At the transition-state theory on r²SCAN+rVV10 level, (1,3-cyclohexadiene)(p-cymene)ruthenium adsorbed on bare (0001) face of ruthenium (surface cell area 1.01 nm²) (remark: crowded by its periodic images; the adsorbed molecule has a nearly broken bond) shows an Arrhenius E$_{des}$ for intact molecular desorption at 250 °C of 3.45 eV, a log10 of the frequency factor for molecular desorption in s⁻¹ at 250 °C of 19.3, a log10 k$_{des}$ (k$_{des}$ in s⁻¹) for desorption of the intact molecule at 150 °C of -21.8, a log10 k$_{des}$ (k$_{des}$ in s⁻¹) for desorption of the intact molecule at 250 °C of -13.9, a log10 k$_{des}$ (k$_{des}$ in s⁻¹) for desorption of the intact molecule at 350 °C of -8.6 and a log10 k$_{des}$ (k$_{des}$ in s⁻¹) for desorption of the intact molecule at 450 °C of -4.8.